Q: What does PBEsol give for the band of the O-H stretch of weakly hydrogen-bonded OH bonded to Si (the higher in wavenumber of 2 such; 2 modes per cell) at the reacting site before the step O-H* + Mo(NtBu)2(NMe2)2 → O-Mo(NtBu)2(NMe2)* + HNMe2 on α-cristobalite SiO2(101) with 4.9 single silanols per nm² (1.6 nm² cell) (remark: such values missed their lab check in r2SCAN+rVV10)?
A: The intensity-weighted mean harmonic frequency is 3587 cm⁻¹.